DFT results

Within r2SCAN+rVV10, a-Si₄₀C₁₄N₃₁H₁₅ (mass density 2.283 g cm⁻³) (remark: a learned potential made the glass) is found to have a Young's modulus of elasticity of 149 GPa, an average bond length of 1.821 Å, a ΔE_f of -0.499 eV atom⁻¹ and a pressure P of -5.3 GPa.

Within r2SCAN with HSE06's shift, amorphous 59.3HfO₂-13.4La₂O₃-24.4SiO₂-2.9Ta₂O₅ (mol%) (remark: a learned potential made the glass) is found to have a calculated optical band gap E_g from the Tauc plot of 5.57 eV and a real part of the refractive index at 633 nm of 1.935.

amorphous Si50Al28Mg13Ti9 oxide was studied in DFT (r2SCAN) (remark: a learned potential made the glass), where its zero-frequency dielectric constant equals 5.87.

Within hybrid DFT (HSE06), a-As₁₈Te₈₂ (remark: a learned potential made the glass) is found to have a calculated band gap excluding tail states of 1.16 eV.

amorphous 20.7Al₂O₃-33.3CaO-33.3SiO₂-12.7P₂O₅ (mol%) was studied in DFT (r2SCAN) (remark: a learned potential made the glass), where its zero-frequency dielectric constant equals 7.13.

Within DFT (r2SCAN), amorphous 62.2ZnO-26.7GeO₂-11.1In₂O₃ (mol%) (remark: a learned potential made the glass) is found to have a zero-frequency dielectric constant of 12.3.

Within r2SCAN+rVV10, a-Si₂₉Ge₁₇Te₅₄ (remark: a learned potential made the glass) is found to have a mass density (ρ) of 4.601 g cm⁻³, a Young's modulus of elasticity of 26.2 GPa, a CN_avg of 2.91, an average bond length of 2.550 Å and a ΔE_f of 0.0517 eV atom⁻¹.

amorphous 69.7HfO₂-12.4Al₂O₃-9SiO₂-9ZrO₂ (mol%) was studied in r2SCAN with HSE06's shift (remark: a learned potential made the glass), where its calculated optical band gap E_g from the Tauc plot equals 5.58 eV and its real part of the refractive index at 633 nm equals 1.979.